Computed values

Formula  System  Method  Remark  C 1s core ionization energy (relative to the vacuum level of the surface with no adsorbate, calibrated using one experimental peak) [eV]
hydroxylated monoclinic HfO2(-111), with 2.3 terminal OH, 2.3 bridging OH and 2.3 H2O per nm²  C atom (bonded to 3 H and N; one of 4 alike) of intact adsorbed Hf(NEtMe)4, coverage 0.76 per nm²  PBEsol ΔSCF on r2SCAN+rVV10 geometries  its lab check passed, but had no case like this; at best metastable, as a reacted form is lower; a bond of the surface opens  289.88
α-cristobalite SiO2(101) with 4.9 single silanols per nm²  C atom (in a molecule with no bond to the surface; bonded to 3 H and C; one of 2 alike) of intact adsorbed Et2S, coverage 0.61 per nm²  HSE06 ΔSCF on r2SCAN+rVV10 geometries  its lab check passed, but had no case like this  290.24